At the HISS level, Ca3 Cu1 N2 S1 (P4/mmm) shows a calculated energy gap of 0.00 eV.
At the DFT-PBEsol level, Fe12 Nb3 Ta1 (Im-3m) shows a net magnetization of 0.70 μ_B/atom.